In3Al2N4As (R3m, #160), -3% biaxial strain parallel to (10-10), zero out-of-plane strain by DFT-HSE06 -> computed electronic band gap 0.00 eV
HfNb3Ta4Ge4 (Amm2) by DFT-PBEsol -> cell volume per atom 17.2 A^3/atom
WNi3In2 (P4/mmm, #123) by LAK -> DOS within ~0.2 eV of EF 0.677 states/eV per atom
W2Se3Te (P3m1, #156), biaxially strained by +1.5% in the (0001) plane by DFT (LDA) -> computed electronic band gap 0.67 eV
Y2RuTe (R-3m, #166) by DFT-r2SCAN -> ρ_calc 6.439 g/cm³, average distance from each atom to its closest neighbor 2.897 Å, unit cell dimension a 4.084 Å, unit cell dimension c 21.77 Å, average distance from the Ru site to its 6 nearest neighbors 2.810 Å
Heusler TiFe2Sn (Fm-3m), +1.8% shear strain between [001] and [110] by DFT (LDA) -> softest optical mode frequency at q = 0 (negative if unstable) 236.2 cm^-1
Lu2ScInO (P4/mmm) by DFT-r2SCAN (remark: without LO-TO splitting) -> highest phonon wavenumber at q = 0 (without LO–TO splitting) 426 cm^-1
CdBe4Te5 (I-4m2, #119) by DFT-r2SCAN -> E_f -0.45 eV per atom
Ga2AlP2Sb (P3m1, #156), P = 3 GPa by HSEsol -> computed direct band gap 0.593 eV
kesterite Ag2ZnSiS4, uniaxial [110] strain of +1.6% by DFT-PBEsol -> softest optical mode frequency at q = 0 (negative if unstable) 30.39 cm^-1
CoCN2 (P63/mmc) by DFT-r2SCAN -> E_f 0.18 eV per atom
V3Si (Pm-3m, #221) by DFT-HSE06 -> computed electronic band gap 0.00 eV; vs measured: V3Si (Pm-3n): band gap = 0 eV (a metal, no gap)
MgZn2SeTeS (Cm, #8) by OFR2 -> cell volume per atom 24.1 A^3/atom
Lu2BiSbO6 (R3, #146), biaxially strained by -0.5% in the (0001) plane by DFT-r2SCAN -> computed direct band gap 3.789 eV
TiTaSb (I4/mmm, #139), [001]–[110] shear strain: +1.8% by DFT-PBEsol (remark: without LO-TO splitting) -> highest phonon wavenumber at q = 0 (without LO–TO splitting) 249 cm^-1
MgZrIrCo (F-43m, #216), biaxially strained by +1.5% in the (110) plane by HSE12 -> computed electronic band gap 0.00 eV